Simulation summary

LiRbSiF6 (No. 149), neutral F-site vacancy, 27-atom cell, chemical potentials of the pure elements; SevenNet-l3i5 (machine-learned potential); formation energy 5.18 eV
NiPt5Fe6 (001) (No. 71), 11.2 Å thick film; PBEsol+DMFT; largest lasting moment of a d shell in the paramagnet 2.888 μB; largest instantaneous moment of a d shell 3.011 μB
Ta3NbC4 (R-3m); v2-sregTM; density of states within about 0.4 eV of the Fermi level 0.324 states/eV per atom
Ni6Sc2Si, (100)-cut slab, roughly 8 angstroms thick, using the ordered phase's crystallographic axes; GAM; density of states within about 0.2 eV of the Fermi level 0.703 states/eV per atom